Computed values

1. H2O adsorbed on α-cristobalite SiO2(101) with 4.9 Si-CH3 per nm², coverage 0.61 per nm², intact: r2SCAN+rVV10 (remark: not checked against measurements) adsorption energy (negative if bound) -0.40 eV
2. NH2 on the bare p(2×2)-reconstructed Si(100) surface with buckled dimers, coverage 0.85 per nm², intact: r2SCAN+rVV10 (remark: this method missed its lab check) adsorption energy (negative if bound) -3.73 eV
3. BH2Cl adsorbate on Mo(111): rev-vdW-DF2 (remark: this method missed its lab check; some starts fell apart, so it may be short-lived) adsorption energy (negative if bound) -2.55 eV, formation energy (against BH3(g), HCl(g) and H2(g)) -3.51 eV
4. Ru(PF3)5 adsorbate on Ru(0001): rev-vdW-DF2 (remark: this method missed its lab check) adsorption energy (negative if bound) -0.51 eV, formation energy (against Ru(s), HF(g), PH3(g) and H2(g)) -9.81 eV
5. amorphous HfO2 with 6.7 F per nm², with adsorbed H2S, coverage 0.84 per nm², intact: RPA@PBEsol//r2SCAN+rVV10 (remark: not checked against measurements; one small patch, and a learned potential made the glass; the surface is metastable, as it has a lower form) adsorption energy (negative if bound) -0.78 eV
6. pyrrole adsorbed on amorphous Al2O3 with 7.2 OH per nm², coverage 0.90 per nm², intact: RPBE-D3//r2SCAN+rVV10 (remark: not checked against measurements; one small patch, and a learned potential made the glass; the surface is metastable, as it has a lower form; a bond of the surface opens) adsorption energy (negative if bound) -0.96 eV
7. CO2 adsorbed on the Al/Ir termination of IrAl(110): RPBE//rev-vdW-DF2 (remark: the same calculation in rev-vdW-DF2 missed its lab check) adsorption energy (negative if bound) 0.33 eV, formation energy (against H2O(g), CH4(g) and H2(g)) 2.35 eV
8. PhSH adsorbed on β-Si3N4(0001) with 6.0 F and 6.0 NH per nm², coverage 0.67 per nm², intact: ωB97M-V//r2SCAN+rVV10 (remark: not checked against measurements) adsorption energy (negative if bound) -0.58 eV
9. H2S adsorbed on the clean InP(110) surface, coverage 0.68 per nm², intact: RPBE-D3//r2SCAN+rVV10 (remark: the same calculation in r2SCAN+rVV10 missed its lab check) adsorption energy (negative if bound) -0.75 eV